crystal, symmetry, case, functional, remark, result
tetragonal ordered Sr0.5Ca0.5CrO4, "I-4m2, No. 119", hole carriers, HSE06 with spin–orbit coupling, "The holes are so heavy that they may hop rather than move in bands, which the calculation assumes", "S (300 K, doping 1e+18 cm⁻³) 740 μV K⁻¹; S (300 K, doping 1e+19 cm⁻³) 542 μV K⁻¹; S (300 K, doping 1e+20 cm⁻³) 347 μV K⁻¹; S (300 K, doping 1e+21 cm⁻³) 176 μV K⁻¹"
tetragonal cesium fluoride CsF2, "I4/mmm, No. 139", -, r²SCAN, without LO-TO splitting, highest-frequency Γ mode without LO–TO splitting 422 cm⁻¹